Calculated properties

Q: What does r2SCAN meta-GGA give for AgAl₂ (P3̄m1)?
A: The formation enthalpy is -0.03 eV atom⁻¹.

Q: What does r2SCAN meta-GGA give for TaCo2Pd (P4/mmm)?
A: The ρλ product along the least favorable axis is 25.3 ×10⁻¹⁶ Ω m² and the spin polarization of the current is -37 %.

Q: What does r2SCAN meta-GGA give for CuRhS₄V (Imma)?
A: The saturation magnetization is 0.11 T and the spin polarization at the Fermi level is 47 %.

Task: estimate the r2SCAN meta-GGA result for AlCuNi (P6₃/mmc).
Answer: ħω_p 6.98 eV, vF,rms 7.42 ×10⁵ m/s, ρ·λ 7.70 ×10⁻¹⁶ Ω m², min. plasma freq. 6.84 eV, plasma frequency along the direction where it is highest 7.06 eV and product of bulk resistivity and mean free path (ρ0λ) along the optimal axis 7.56 ×10⁻¹⁶ Ω m²

Task: estimate the r2SCAN+rVV10 result for Br₃La₄S₂ (P3̄m1).
Answer: CIE L* 67, CIELAB a* 21, b* coordinate in CIELAB colour space 23 and chroma in the CIE L*a*b* colour space 31

Q: What does r2SCAN meta-GGA give for Pd₆Sb₂Sc (C2/m)?
A: The Fermi-level DOS including spin-orbit effects is 0.41 per eV per atom.

Q: What does r2SCAN+rVV10 give for CaCl₆GePb (P4₂nm)?
A: The volume is 28.9 Å3/atom.

Q: What does r2SCAN+U give for MnSiF6 (P21/c)?
A: The ratio of bulk to shear moduli (K/G) is 0.99, the longitudinal elastic wave velocity (vl) is 4.44 km s⁻¹, the speed of sound (transverse waves) is 2.91 km s⁻¹, the average acoustic velocity is 3.19 km s⁻¹, the ΘD is 412 K and the lower limit of lattice thermal conductivity is 1.1 W m⁻¹ K⁻¹.